DFT results

compound; symmetry; method; remark; maximum local magnetic moment [μ_B]; volume magnetization μ0M [T]; Fermi-level spin polarization magnitude [%]; E(lowest non-FM order) − E(FM) [meV per magnetic atom]
TaCo₄Ge₄; C2/m, monoclinic; DFT (r2SCAN); the magnetic order is undecided; 0.59; 0.00; 0.00; -3